Computed values

Calculations on Cl diffusion toward the bulk at the Rh(111) surface (1.8 chlorine atoms per square nanometre, from its most stable site on the surface to its most stable site 2.15 to 4.3 Å down) with rev-vdW-DF2 (remark: not checked against measurements; the saddle leads to a state with a displaced host atom) yield a pre-exponential factor at 300 °C of 1.1e+12 s⁻¹.